DFT results

At the transition-state theory on r²SCAN+rVV10 level, tetrakis(dimethylamido)hafnium adsorbed on a full inhibitor layer of ethanol (bound by EtOH + OH* → C2H5O* + H2O; 4.7 per nm²) on a-Ta2O5 slab with 4.7 surface OH per nm² (at a gas pressure of 10 Pa, in a 1.27 nm² simulation cell) (remark: not checked against measurements; one patch of a glass that a learned potential made; the slab has a lower form; with estimated vibrations) shows a log10 of the equilibrium fractional coverage by the intact molecule at 250 °C, ignoring reactions of -8.6.